Simulation summary

Mg7Bi (P-6m2) was studied in r2SCAN, where its perceptual lightness L* equals 93, its colour parameter a* equals -1, its yellowness (b*) equals 0.00 and its CIELAB chroma equals 1. Within r2SCAN+U, Ba₇CoV₆O₂₁Cl₄ (Cmcm) is found to have a mean Bader basin volume V_Bader of Ba of 24.1 Å³, a mean Bader basin volume V_Bader of Co of 9.9 Å³, a mean Bader basin volume V_Bader of V of 7.4 Å³, a mean Bader basin volume V_Bader of O of 15.1 Å³ and a mean Bader basin volume V_Bader of Cl of 29.4 Å³. Within r2SCAN, HfNiPtIn (F4̄3m) is found to have an average volume per atom of 16.6 Å^3/atom. Within r2SCAN shifted to the HSE06 gap, Ge2As2O7 (P-1) is found to have a zero-frequency electronic refractive index of 1.74, an electronic contribution to the dielectric constant of 3.03, a n at 589 nm of 1.77, a long-wavelength Δn of 0.035, a birefringence at 589 nm of 0.038 and an Abbe number of 36. Within r2SCAN+rVV10 shifted to the HSE06 gap, LiPtBr₄ (P2₁/c) is found to have a zero-frequency electronic refractive index of 2.43, an electronic contribution to the dielectric constant of 5.89, a n at 589 nm of 2.36, a long-wavelength Δn of 0.331, a birefringence at 589 nm of 0.866 and a direct absorption edge (α = 1 μm⁻¹) of 1.69 eV. Within r2SCAN shifted to the HSE06 gap + spin-orbit coupling, AgScTe₂ (R3̄m) is found to have a zero-frequency electronic refractive index of 3.31, an electronic contribution to the dielectric constant of 11.0, a n at 589 nm of 4.20, a long-wavelength Δn of 0.196, a birefringence at 589 nm of 0.287 and a direct absorption edge (α = 1 μm⁻¹) of 1.51 eV. Within HSE06, Rb₂AgAmBr₆ (C2/m) is found to have a calculated band gap of 1.92 eV. LiCdInSe₃ (Cm) was studied in r2SCAN+rVV10 shifted to the HSE06 gap, where its zero-frequency electronic refractive index equals 2.39, its electronic contribution to the dielectric constant equals 5.71, its n at 589 nm equals 2.66, its long-wavelength Δn equals 0.032, its birefringence at 589 nm equals 0.043 and its direct absorption edge (α = 1 μm⁻¹) equals 2.16 eV.